First-principles data

| crystal | symmetry | system | functional | result |
|---|---|---|---|---|
| Ta3Si5C8 | P3m1 | - | DFT-LDA | density of states within about 0.4 eV of the Fermi level 0.317 states/eV per atom |
| ordered CaZnSi0.5Ge0.5 | P-6m2 | neutral vacant calcium site, 24-atom simulation cell | HISS | density of states within about 0.4 eV of the Fermi level 0.340 states/eV per atom |
| ordered YHf0.5Ti1.5Rh3 | I4mm | - | DFT (PBEsol) | density of states within about 0.4 eV of the Fermi level 0.820 states/eV per atom; energy of mixing from YHf2Rh3 and YTi2Rh3 in the P4/mmm structure 9.800 meV/atom |
| MgNiAu6 | P4/mmm | magnesium-site aluminum, 1 out of 4 | rev-vdW-DF2 | density of states within about 0.4 eV of the Fermi level 0.483 states/eV per atom |
| YB2C | Pbam | boron-site sulfur (next to 1 B and 2 C), 1 out of 16 | HSE06 hybrid DFT | density of states within about 0.4 eV of the Fermi level 0.174 states/eV per atom |
| Sr2Ag4Zn3In | C222 | Hg substituting for Zn (8-fold site), 1 in 9 | r²SCAN+SOC | density of states within about 0.4 eV of the Fermi level 0.451 states/eV per atom |
| Y4AuCu2Zn | R-3m | Li substituting for Au, 1 in 4 | HSE06 hybrid DFT | density of states within about 0.4 eV of the Fermi level 0.566 states/eV per atom |
| Y2Rh5As2 | P4/mmm | Ag substituting for Rh (14-fold site), 1 in 20 | r2SCAN meta-GGA | density of states within about 0.4 eV of the Fermi level 0.442 states/eV per atom |